First-principles data

Calculations on 2H delafossite copper gallium oxide with PBE yield a ΔE$_{f}$ of -1.32 eV per atom.